| compound | case | theory | remark | threshold defect concentration (10% decrease in lattice thermal conductivity κ_lat, 300 K) [per cm³] | threshold defect concentration (50% decrease in lattice thermal conductivity κ_lat, 300 K) [per cm³] |
|---|---|---|---|---|---|
| 4H-SiC | substitutional sodium on the silicon site, 4H structure, k site of the Si sublattice, defect charge -3, phonon-carrier scattering excluded, isotropic average | HSE06 (partly with r²SCAN force constants) + T-matrix and Boltzmann transport | the same calculation in r2SCAN missed its lab check on dopants that give free carriers; the defect's scattering is probably a little low; from a small supercell, whose images affect the defect strongly | 5.2e+18 | 9.9e+19 |